Calculated properties

[r2SCAN+rVV10 on rev-vdW-DF2 geometries] pristine (110) surface of rutile SnO2, ordered monolayer of the sulfonic acid C10H5F17O3S (R-SO3H → RSO3* + H*, R = 1H,1H,2H,2H-perfluorodecyl, H* on a surface anion), 3.11 molecules per nm², 2 per cell (remark: not checked against measurements; sensitive to the slab's thickness): monolayer formation energy per molecule from the uncoated substrate and the vapor (negative values favorable) = -3.70 eV
[HSE06 on r2SCAN geometries] a-InGaO (In:Ga = 2:1), In atom (bonded to 5 O at 2.07 to 2.13 Å), defect-free, quenched sample 8 (remark: such values missed their lab check, which had only other elements; a learned potential made the glass; the sign means little, as η is near 1): ¹¹⁵In NMR quadrupolar coupling parameter C_Q = 156 MHz
[DFT-PBEsol] Q³ α-cristobalite SiO2(101) surface (4.9 SiOH nm⁻²), band of the Si-O stretch of OH bonded to Si (mixed with the bend of OH bonded to Si; motion of the slab's own bonds; 6 modes per cell) at the reacting site before the step O-H* + HfCp2Me2 → O-Hf(C5H5)2Me* + CH4, 1.6 nm² cell (remark: not checked against measurements; rough, from few k-points): sum of the two in-plane components of the infrared intensity per cell = 740 km/mol
[r2SCAN+rVV10//rev-vdW-DF2] CH3* on Al/Rh-terminated RhAl(110) precovered with 5.9 Al(CH3)/nm², 1.01 nm² cell (remark: the same calculation in rev-vdW-DF2 missed its lab check on clean surfaces; the layer rearranges into a higher form than its reference, and a lower one may exist): energy of adsorption (negative = exothermic) = -1.11 eV, weakening of adsorption relative to the clean surface (positive if weaker) = 0.80 eV
[harmonic transition-state theory on RPBE//rev-vdW-DF2] the reaction chd* → cyclo[CH2CHCHCHCHCH]* + H* on Mo(110) precovered with 5.3 I per nm², 1.12 nm² cell, chd: 1,3-cyclohexadiene (remark: the layer rearranges into a higher form than its reference, and a lower one may exist; may be too fast, as any rise to the separated fragments isn't counted; the reactant is unbound in this method, so this means little): 200 °C forward rate constant, log10(k/s⁻¹) = 12.4, 300 °C forward rate constant, log10(k/s⁻¹) = 12.6, 400 °C forward rate constant, log10(k/s⁻¹) = 12.8
[PBEsol on r2SCAN geometries] extra Ir atom in ordinary-density amorphous SiO2 built by bond switching, charge 0, mean over cells' lowest sites (remark: not checked against measurements; the glass is a bond-switching model): heat of solution relative to bulk Ir = 5.09 eV, solution energy with a gas-phase Ir atom as reference = -3.28 eV
[HSE06 on r2SCAN geometries] a-GaZnO (Ga:Zn = 5:1), Ga atom (bonded to 5 O; 3.99 Å from the defect) at interstitial H (charge -1; as H on metal; nearest metals Ga at 1.7 Å, Zn at 1.7 Å, Ga at 3.0 Å, Ga at 3.1 Å and Ga at 3.2 Å) (remark: such values missed their lab check; a learned potential made the glass; usually not the lowest form at this charge; includes a lasting rearrangement of the glass): C_Q(⁷¹Ga) = 15.3 MHz
[DFT-PBEsol] H-terminated Si0.5Ge0.5(100)-(2×1) (one H per dimer atom), band of the C-C stretch of CH3 bonded to C (mixed with the rock of CH3 bonded to C; the higher in wavenumber of 2 such; 3 modes per cell) at the reacting site after the step Si-H* + Hf(NEtMe)4 → Si-Hf(NEtMe)3* + HNEtMe, 1.2 nm² cell (remark: not checked against measurements; one random arrangement of the alloy; the product may have lower forms; rough, from few k-points): sum of the two in-plane components of the infrared intensity per cell = 10 km/mol
[binary-encounter-Bethe (BEB) theory on Hartree-Fock orbitals with an ωB97M-V threshold] gaseous Si(NC4H8), name: (pyrrolidino)silicon (remark: this method missed its lab check): σ_max (total electron-impact ionization) = 15.7 Å²
[HSE06 on r2SCAN geometries] amorphous In-Ga-Zn-O (In:Ga:Zn = 2:1:3), Zn atom (bonded to 4 O and 1 H; to 5 O without the defect; 2.17 Å from the defect) at interstitial H (charge -1; as H on metal; nearest metals Zn at 1.9 Å, In at 1.9 Å, Zn at 2.1 Å, Zn at 2.2 Å and In at 3.4 Å) (remark: such values missed their lab check; a learned potential made the glass; usually not the lowest form at this charge; includes a lasting rearrangement of the glass): C_Q (e²qQ/h) of ⁶⁷Zn = -18.7 MHz
[DFT-r2SCAN] MgO (Fm-3m), Al on Mg's site next to B on Mg's site, charge +1, Cs symmetry, atom: the defect's Al, with 6 O as neighbours: largest principal self-force constant with all other atoms frozen = 17.4 eV/Å², second-largest eigenvalue of the single-atom Hessian (all other atoms frozen) = 16.7 eV/Å², minimum principal value of the onsite force-constant tensor Φ_ii (all other atoms clamped) = 13.4 eV/Å²
[r2SCAN with HSE06 band edges] HfSiO4 (I41/amd), interstitial Pd (remark: a lower state may be missing; such peaks were too low in GaN): PL peak position for radiative electron capture by the +1 charge state = 2.61 eV